Calculated properties

- In4Ga3Sb7 in R3, neutral Sb interstitial, 28-atom cell, from the pure elements: DFT (r2SCAN) (remark: doubtful) formation energy 3.30 eV
- Y3In3Ga2N8 in Pm, neutral In vacancy (site 3 of 3), 32-atom cell, from the pure elements: r2SCAN+D3(BJ) formation energy 6.35 eV
- monoclinic PoHgSe2 in C2/m, #12, isolated sheet, 2 layers: rVV10 hole mass (harmonic mean over directions) 0.378 m_e
- cubic V3Te in Pm-3n, #223: DFT (PBEsol) Poisson's ratio (Hill average) 0.264, longitudinal speed of sound in a polycrystal 6.462 km/s, transverse speed of sound in a polycrystal 3.657 km/s, elastic Debye temperature 499.1 K
- orthorhombic Mg5Rh6Bi in Cmmm, #65: DFT (PBEsol) volume 15.2 Å³ per atom
- orthorhombic MgHg4SeTe4 in Imm2, #44, (100)-oriented surface, 9.1 Å film: MGGAC electron affinity 3.96 eV
- tetragonal ZrPtPd2 in P4/mmm, #123, Zr-site Ti, 1 in 8: hybrid DFT (HSE06) (remark: doubtful: the average over energy may be far from the value at the Fermi level itself, and can even change the other way) density of states within about 0.4 eV of the Fermi level 0.327 states/eV per atom
- tetragonal Rb2NiBr4Cl2 in I4/mmm, #139, Ni-site Pt, 1 in 4: DFT (r2SCAN) substitution energy -0.62 eV
- tetragonal CaZn3Ga in I4mm, #107: DFT (r2SCAN) volume 18.7 Å³ per atom
- NbPt6Ni2 in C2/m, (100) surface, 11.0 Å film: vdW-DF3-opt2 density of states within about 0.2 eV of the Fermi level 0.919 states/eV per atom
- triclinic Lu2V2SeO7 in P1, #1, far pair: DFT (r2SCAN) lattice constant a 6.967 Å, lattice constant b 6.743 Å, lattice constant c 7.633 Å, shortest distance between the two Se atoms 4.304 Å
- chalcopyrite AgGaS2, Ag-site Te, 25% Te: hybrid DFT (HSE06) calculated gap between filled and empty levels 0.693 eV, net spin moment of the cell 1 μB, largest spin moment on one atom 0.389 μB
- Cd2ZnS2Te in P3m1, In substituting for Cd (site 4 of 4), 25% In: DFT (r2SCAN) calculated gap between filled and empty levels 0.000 eV
- orthorhombic CaAu in Cmcm, #63, neutral Ca vacancy, 24-atom cell: DFT (r2SCAN) mean outward shift of the defect site's first shell of neighbours 0.079 Å, largest shift of a host atom 0.173 Å
- triclinic BaAg2GeSSe3 in P1, #1, neutral Ag vacancy (site 1 of 2), 32-atom cell, from the pure elements: hybrid DFT (HSE06) (remark: doubtful: it includes the strain energy of another functional's geometry) formation energy 0.81 eV
- In5NAs3Sb in R3m, (11-20) surface, 6.3 Å film: DFT (PBEsol) ionization potential 4.90 eV